Computed values

Q: What does r2SCAN meta-GGA give for ordered PbS0.25Se0.75 (Cmmm)?
A: The elastic Debye temperature is 210.5 K.

Q: What does r2SCAN meta-GGA give for LiBa2AgP2 (P-6m2)?
A: The elastic Debye temperature is 294.0 K.